DFT results

| compound | space group | case | method | energy of substitution [eV] |
|---|---|---|---|---|
| Hf7C3 | R-3m | Zr-on-Hf substitution (site 4 of 4), substitution level 1/28 | PET-OMat-S (machine-learned potential) | 0.06 |